Calculated properties

Formula  System  Functional  Remark  Result
bare Rh(111)  band of the C-H stretch of CH3 bonded to N (the lower in wavenumber of 2 such; 2 modes per cell) at the reacting site before the step NMe2* + H* → HNMe2 (earlier: HNMe2 dissociates at a bond to H), 1.0 nm² cell  rev-vdW-DF2  such values missed their lab check in r2SCAN+rVV10  intensity-weighted average harmonic wavenumber 2762 cm^-1
2×1-reconstructed (001) face of Si0.25Ge0.75 otherwise covered with hydrogen  band of the symmetric B-H stretch of BH2 bonded to two Si (one mode per cell) at the reacting site after the step B2H6(g) → BH3* + BH3(g) (at the two atoms of one dimer (bare Si and bare Si)), cell covering 2.5 square nanometres  rev-vdW-DF2  the product may have lower forms  harmonic frequency 2453 cm^-1
Cu(111) with no preadsorbed species  band of the C-C stretch of CH bonded to two C and Cu (mixed with the bend of CH bonded to two C and Cu; C-C stretch of CH bonded to two C; the higher in wavenumber of 2 such; one mode per cell) at the reacting site after the step RuCp2 → Ru(C5H5)* + C5H5*, cell covering 0.9 square nanometres  r²SCAN+rVV10  such values missed their lab check in r2SCAN+rVV10; the product may have lower forms  harmonic frequency 1344 cm^-1
α-cristobalite SiO2(101) with a single-silanol density of 4.9 nm⁻²  band of the antisymmetric deformation of CH3 bonded to Mo (2 modes per cell) at the reacting site after the step O-MoCl4* + AlMe3 → O-MoMeCl3* + AlMe2Cl (earlier: MoCl5 binds at O-H and loses Cl as HCl), cell covering 1.6 square nanometres  r²SCAN+rVV10  such values missed their lab check in r2SCAN+rVV10; the product may have lower forms  intensity-weighted average harmonic wavenumber 1409 cm^-1; harmonic vibrational frequency upon H-to-D isotopic substitution 1027 cm^-1
hydroxylated m-HfO2(-111) with 2.3 terminal and 2.3 bridging OH groups per nm²  band of the bend of OH bonded to two Hf (the 3rd highest in wavenumber of 3 such; one mode per cell) at the reacting site before the step O-H* + HfCp2Cl2 → O-Hf(C5H5)2Cl* + HCl, cell covering 1.3 square nanometres  GGA-PBEsol  such values missed their lab check in r2SCAN+rVV10; other bonds also changed, which the equation doesn't show; less sure, as it couples to atoms that were held  harmonic frequency 543 cm^-1
CuAu-type InGaAs2  V_In-S_As complex, In and Ga in alternate (001) planes (the real alloy is mostly random), charge -2, Cs symmetry, local vibrational mode: the only one  HSE06 at r²SCAN's lattice  may lie within the host's longitudinal optical band  harmonic frequency calculated in the 64-atom host supercell with one k-point 286 cm^-1
β-Si3N4(0001) functionalized with NH2 at 6.0/nm² and NH at 6.0/nm²  band of the N-H stretch of hydrogen-bonded NH2 bonded to Hf and Si (one mode per cell) at the reacting site before the step N-H* + N-HfCl3* → (N)2HfCl2* + HCl (earlier: HfCl4 binds at N-H and loses Cl as HCl), cell covering 1.5 square nanometres  rev-vdW-DF2  such values missed their lab check in r2SCAN+rVV10  harmonic frequency 3208 cm^-1
Ir(111) with no preadsorbed species  band of the bend of IrH bonded to 9 Ir (the lower in wavenumber of 2 such; one mode per cell) at the reacting site before the step Et* + H* → C2H6 (earlier: C2H6 dissociates at a bond to H), cell covering 1.0 square nanometres  rev-vdW-DF2  such values missed their lab check in r2SCAN+rVV10  harmonic frequency 389 cm^-1